[rev-vdW-DF2] solid Gd(C13H28N3)(C5H5)2 (C13H28N3 has SMILES CC(C)N=C([N-]C(C)C)N(C(C)C)C(C)C), molecular crystal, space group P21/c, 4 formula units per primitive cell, hypothetical packing copied from the Y analogue: density = 1.504 g/cm³, lattice constant along the unique axis = 29.722 Å
[r²SCAN+rVV10] antipolar orthorhombic (Pbca) HfO2 with Y on 12.5% of the cation sites and compensating vacancies on 3.12% of the O sites, clamped to the polar phase's (001) plane at 0% biaxial strain, in its own lowest orientation, one quasi-random Hf28Y4O62 cell: effective coordination number of Y = 6.7, mean bond length of Y = 2.283 Å, effective coordination number of Hf = 6.6, mean bond length of Hf = 2.127 Å, effective coordination number of O = 3.4, mean bond length of O = 2.138 Å
[PBEsol] otherwise clean Si(111)-2×2 with adatoms, band of the bend of SiH bonded to four Si (mixed with the bend of GeH bonded to three Si; 2 modes per cell) at the reacting site before the step H* + H* → H2(g) (at an adatom and the nearest rest atom (Si-H and Ge-H)), 1.5 nm² cell (remark: not checked against measurements): infrared intensity (per cell, field normal to the surface) = 0.0 km/mol
[optB88-vdW//rev-vdW-DF2] surface reaction SiHCl3* → SiHCl2* + Cl* on silicon-terminated NiSi2(111) precovered with 7.8 CO/nm², 1.15 nm² cell (remark: the same calculation in rev-vdW-DF2 missed its lab check on clean surfaces' barriers; the surface itself rearranges; the layer rearranges into a lower form than its reference; the layer has a lower arrangement that the search missed; counts from the reactant's rearranged layer; the top may be too high, as its layer is in a higher form than the reactant's; the layer is metastable; the barrier may be too low, as DFT didn't follow the whole path): activation barrier from the adsorbed reactant = 2.37 eV
[RPBE-D3(0) on r²SCAN+rVV10 geometries] single Ar atom on a pristine freestanding 1H-WSe2 monolayer (remark: r2SCAN+rVV10 missed its lab check on the few such cases measured): adsorption energy (in its physisorption well, negative if bound) = -0.127 eV
[r2SCAN] ordered Hf0.5Zr0.5O2 (#7), V_{O}–V_{Zr}, on the O site with 1 Hf + 2 Zr neighbours at a mean 2.11 Å, net spin 0 μB at charge -2 and 1 μB at charge -3 (remark: from an extrapolated curve; such values missed their lab check): relaxation energy (charge -3, from the geometry of charge -2) = 0.97 eV, Huang Rhys factor (charge -3, from the geometry of charge -2) = 28
[rev-vdW-DF2] SiH3SiH2 adsorbed on I-precovered (5.2 nm⁻²) Si-terminated NbSi2(10-12), 1.53 nm² cell (remark: this method missed its lab check on clean surfaces; the layer rearranges into a higher form than its reference, and a lower one may exist): formation energy (against SiH4(g) and H2(g)) = -0.74 eV
[r2SCAN] α-Al2O3 (R-3c), Be on Al's site, net spin 3 μB at charge +2 and 2 μB at charge +1 (remark: the spin is unsure; one charge would lose its carrier to a band; such barriers missed their lab check, and real ones can be far lower): classical capture barrier from the configuration-coordinate curves (hole capture at charge +1) = 0.29 eV
[rev-vdW-DF2] reaction Ru(acac)3(g) + 69/4 O2(g) → Ru(s) + 15 CO2(g) + 21/2 H2O(g), acac: acetylacetonate (remark: this method missed its lab check, putting depositions too far uphill): electronic reaction energy = -70.99 eV, reaction free energy with each gas at 1 bar (200 °C) = -75.33 eV, reaction free energy with each gas at 1 bar (300 °C) = -76.28 eV, reaction free energy with each gas at 1 bar (400 °C) = -77.23 eV
[optB88-vdW//rev-vdW-DF2] CH3NCH2 adsorbed on O-precovered (11.8 nm⁻²) Si-terminated Mo3Si(110), 1.35 nm² cell (remark: the same calculation in rev-vdW-DF2 missed its lab check on clean surfaces; the surface itself rearranges; the layer rearranges into a higher form than its reference, and a lower one may exist; the layer has a lower arrangement that the search missed): adsorption energy (negative if bound) = -2.48 eV
[rev-vdW-DF2] β-Si3N4(10-10) with NH2 and NH coverages of 4.5 and 4.5 nm⁻², band of the symmetric C-H stretch of CH3 bonded to Si (3 modes per cell) at the reacting site after the step N-H* + SiMe3(NMe2) → N-SiMe3* + HNMe2, 1.3 nm² cell (remark: the product may have lower forms): mean length of the stretching bonds = 1.104 Å
[PBEsol] Sc on Al's site in a stack of amorphous Al2O3 between Mo(110) electrodes with 6.2 more O per nm², 2.4 Å from the electrode's outer plane at interface 1, at a site bonded to 5 O, 8.9×10¹³ per cm² (remark: one site in one model): number of Bader electrons that the electrode gains from the defect = 0.04, Bader charge of the Sc atom = 1.93 e